Calculated properties

Zn3Sn3Se2Te4 (C2/m) / PET-MAD-S 1.6 (machine-learned potential) (remark: doubtful: it relaxed to a cell whose proportions differ from the given one's by over 8%) / shear modulus (VRH average): 16.41 GPa / E_Hill: 41.67 GPa / Poisson's ratio (Voigt–Reuss–Hill average): 0.270 / aggregate compressional wave velocity VP: 2.915 km s⁻¹ / S-wave velocity of the polycrystalline material: 1.637 km s⁻¹ / Debye temperature from elastic constants: 179.5 K
SbI2 (C2/m) / rev-vdW-DF2 / shear modulus (VRH average): 6.33 GPa / E_Hill: 16.58 GPa / Poisson's ratio (Voigt–Reuss–Hill average): 0.309